1. Ca2Ir2In3 (C2/m): DFT-r2SCAN states at the Fermi level 0.44 per eV per atom
2. La2PdCu3Sb4 (P-4m2): DFT-r2SCAN states at the Fermi level 0.21 per eV per atom
3. monoclinic Cu₂PdSr₂ (C2/c): DFT-r2SCAN states at the Fermi level 0.48 per eV per atom
4. orthorhombic MnN₃Th₂ (Immm): DFT-r2SCAN states at the Fermi level 0.25 per eV per atom
5. tetragonal Bi₂InZr (P4/mmm): r2SCAN+rVV10 states at the Fermi level 0.43 per eV per atom
6. tetragonal In₂Ir₃Mg (P4/mmm): DFT-r2SCAN states at the Fermi level 0.20 per eV per atom
7. Ba2InIrO6 (Fm-3m): DFT-r2SCAN states at the Fermi level 0.41 per eV per atom
8. tetragonal CaRh₄Zn₈ (I4/mmm): DFT-r2SCAN states at the Fermi level 0.32 per eV per atom
9. tetragonal FeNb₂W (P4/mmm): DFT-r2SCAN states at the Fermi level 0.71 per eV per atom
10. trigonal AsTe₂Y₃ (P3̄m1): r2SCAN+rVV10 states at the Fermi level 0.43 per eV per atom
11. monoclinic Hf₆N₃Zn (P2₁/m): DFT-r2SCAN states at the Fermi level 0.44 per eV per atom
12. hexagonal SiZnZr (P6̄m2): DFT-r2SCAN states at the Fermi level 0.13 per eV per atom
13. tetragonal Pd₁₅SnY₄ (P4/mmm): DFT-r2SCAN states at the Fermi level 0.26 per eV per atom
14. tetragonal In₆Pd₄Sr (I4̄2m): DFT-r2SCAN states at the Fermi level 0.52 per eV per atom
15. tetragonal CrMn₂Ni (P4/mmm): DFT-r2SCAN states at the Fermi level 0.49 per eV per atom
16. monoclinic Ca₂Co₂Ge₂N (C2/m): DFT-r2SCAN states at the Fermi level 0.45 per eV per atom
17. Y8GeSe3S4 (R-3m): DFT-r2SCAN states at the Fermi level 0.38 per eV per atom
18. orthorhombic Hf₄MnN₂ (Cmcm): DFT-r2SCAN states at the Fermi level 0.39 per eV per atom
19. rhombohedral Ag₆F₁₂Te (R3̄): DFT-r2SCAN states at the Fermi level 0.38 per eV per atom
20. tetragonal CoNb₂Rh (P4/mmm): DFT-r2SCAN states at the Fermi level 0.81 per eV per atom
21. orthorhombic B₄RhZr (Pbam): DFT-r2SCAN states at the Fermi level 0.30 per eV per atom
22. tetragonal Al₈Fe₄U (I4/mmm): DFT-r2SCAN states at the Fermi level 0.53 per eV per atom
23. tetragonal ordered NbW₀.₈Mo₀.₂ (P4/mmm): DFT-r2SCAN states at the Fermi level 0.58 per eV per atom
24. Ba2Pt3Si5 (Ibam): DFT-r2SCAN states at the Fermi level 0.30 per eV per atom